DFT results

| Compound | Symmetry | Method | Remark | Alloy formation enthalpy from the P63mc parent compounds ZnS and HgS [meV atom⁻¹] |
|---|---|---|---|---|
| ZnHgS2 | Pmc21 | vdW-DF2 | doubtful: it includes the strain energy of another functional's geometry | 16.90 |